First-principles data

TaSe4 (space group P4/mcc, tetragonal)
functional: r2SCAN
shear modulus: 39 GPa
Young's modulus: 94 GPa